When Ni3IrCo2GeSi5 in Pmm2 is calculated with DFT-LDA (remark: doubtful: it includes the strain energy of another functional's geometry), the ΔE_mix vs. Pmm2 Co3Ni3GeSi5 and Pmm2 Ir3Ni3GeSi5 is 27.51 meV atom⁻¹.